Q: What does rev-vdW-DF2 give for Ni(CH<sub>3</sub>NC(CH<sub>3</sub>)NCH<sub>2</sub>) adspecies on the Al-terminated (10-11) surface of Ni<sub>2</sub>Al<sub>3</sub>?
A: The net Bader charge on the adsorbate is -3.12 e, the work function change on adsorption (one adsorbate per 1.21 nm²) is -0.54 eV and the highest harmonic wavenumber of the adsorbate is 3049 cm-1.